Computed values

- gaseous Ni(CO)3(py)⁻, doublet, anion of: tricarbonyl(pyridine)nickel: ωB97X-D3(BJ) largest ∠C–Ni–N 108 °
- gaseous Ni(CO)3(py)⁺, doublet, cation of: tricarbonyl(pyridine)nickel: ωB97X-D3(BJ) largest ∠C–Ni–N 137 °